Computed values

r2SCAN+rVV10 run on ZrMoSe2Te2 (P-3m1, no. 164) (remark: doubtful) finished: electronic density of states near the Fermi level (within about 0.2 eV) = 0.499 states/eV per atom
r2SCAN+D3(BJ) run on Ga (Pa-3, no. 205) finished: calculated band gap E_g = 0.00 eV; vs measured: Ga (phase not stated): band gap = 0 eV (a metal, no gap)
GGA-PBEsol run on Ba2WMoO6 (Fm-3m), at 10 GPa finished: electronic density of states near the Fermi level (within about 0.2 eV) = 0.372 states/eV per atom
GGA-PBEsol run on Ti4PbSiN2 (P-6m2, no. 187) (remark: without LO-TO splitting) finished: highest optical phonon frequency at Γ = 589 1/cm
r²SCAN run on Mo4Fe (I4/m, no. 87) finished: magnetic moment per atom = 0.53 μB per atom
mTASK run on NaLiZnTe2 (P3m1, no. 156), (0001) biaxial strain, ε = +1.5% finished: electron band mass = 0.19 m₀
HSE run on Ca2Pd2Ag (C2/c, no. 15) finished: E_f = -0.66 eV atom⁻¹
optPBE-vdW run on Pt2NiCoAl6 (P3m1, no. 156) finished: volume per atom = 15.2 A^3/atom
r2SCAN+rVV10 run on CoPdCu4Zn6 (I4/mmm, no. 139) finished: electronic density of states near the Fermi level (within about 0.4 eV) = 0.327 states/eV per atom
r²SCAN run on TiMoCo6 (I4/mmm, no. 139) finished: lattice constant a = 5.011 Å, unit cell dimension c = 7.097 Å, mass per unit volume = 9.268 g/cc, average nearest-neighbour interatomic distance = 2.506 Å
MS-B86bl run on Hf2SnO (Cc, no. 9) finished: volume per atom = 18.0 A^3/atom
HSE run on CrSiO3 (Pmma), spins up-up-down finished: highest spin magnetic moment among all atomic sites = 3.664 μ_B, energy relative to the ferromagnetically initialized state = -46.11 meV per Cr atom